Within LAK on r2SCAN geometries, a Zn atom (bonded to 4 O; 2.43 Å from the defect) at interstitial H (charge -1; as H on metal; nearest metals Ga at 1.6 Å, Zn at 2.0 Å, Zn at 2.4 Å, Ga at 3.1 Å and Zn at 3.1 Å) in a-InGaZnO4 (cooling rate 3 K/ps) (remark: such values missed their lab check; a learned potential made the glass; usually not the lowest form at this charge) is found to have a ⁶⁷Zn NMR quadrupolar coupling parameter C_Q of 22.0 MHz.

Within HSE06 on r2SCAN geometries, a Zn atom (bonded to 4 O; to 3 O without the defect; 3.89 Å from the defect) at an O vacancy holding two H (charge +2; as one H on metal and a hydroxyl; the missing O was bonded to 2 In and 2 Zn; nearest metals Zn at 1.8 Å, Zn at 2.3 Å, In at 2.5 Å, In at 2.6 Å and Zn at 2.8 Å) in In-Zn-O in the amorphous phase (In:Zn at. ratio 1:3) (remark: such values missed their lab check; a learned potential made the glass) is found to have a ⁶⁷Zn NMR quadrupolar coupling parameter C_Q of 47.3 MHz.

A Zn atom (bonded to 4 O; 3.57 Å from the defect) at an O vacancy (charge 0; the missing O was bonded to 1 In, 2 Ga and 1 Zn; nearest metals Ga at 1.7 Å, Ga at 1.7 Å, Zn at 1.8 Å, In at 2.7 Å and Ga at 3.2 Å) in amorphous InGaZnO_x (In/Ga/Zn molar ratio 1/3/6) was studied in LAK on r2SCAN geometries (remark: such values missed their lab check; a learned potential made the glass), where its ⁶⁷Zn NMR quadrupolar coupling parameter C_Q equals 42.7 MHz.

Within r2SCAN, a Zn atom (bonded to 4 O at 1.87 to 2.08 Å) in amorphous InGaZnO_x (In/Ga/Zn molar ratio 3/1/2) (no defects, quench #4) (remark: such values missed their lab check; a learned potential made the glass) is found to have a ⁶⁷Zn NMR quadrupolar coupling parameter C_Q of 21.6 MHz and an EFG asymmetry parameter η of 0.65.